First-principles data

At the DD-RSH-CAM level, a substitutional Al impurity at the Ge site (Al_Ge) in orthorhombic GeSe (remark: a charge may not be stable; this method missed its lab check) shows a transition level above valence band (+1/0) of 0.57 eV, a transition level below conduction band (+1/0) of 0.72 eV, a transition level above valence band (0/-1) of 0.68 eV and a transition level below conduction band (0/-1) of 0.61 eV.
At the r2SCAN+rVV10 level, the reaction ZnH* + F* + SiH4(g) → ZnH2* + SiH3F(g) at a top Zn atom (originally bonded to 5 F) on ZnF2(110) (1.65 nm² cell) (remark: not checked against measurements; a state may be metastable) shows a reaction energy of the ligand's uptake of 0.36 eV.
According to HSE06 on r2SCAN geometries, an O atom (bonded to 1 In and 2 Zn at 1.88 to 2.14 Å) in a-InGaZnO₄ (low density, 4.75 g/cc) (pristine, quenched model 1) (remark: such values missed their lab check; a learned potential made the glass; the sign means little, as η is near 1) has a quadrupole coupling C_Q of ¹⁷O of -3.43 MHz.
According to GGA-PBEsol, the Ru-rich 1/2[1 1̄ 1](1 1 1) APB in CsCl-type RuAl (remark: not checked against measurements) has an antiphase boundary energy (at the chemical potential of elemental Al) of 2.051 J/m².